DFT results

compound, space group, system, method, cell parameter a [Å], b-axis lattice constant [Å], lattice parameter c [Å], mean distance between the dopant and its 10 nearest neighbours [Å], relative change in volume per atom [%]
FeAl3Si2, Pbcn, "Os substituting for Fe, 1 in 4", r2SCAN meta-GGA, 6.082, 6.080, 9.466, 2.541, 2.598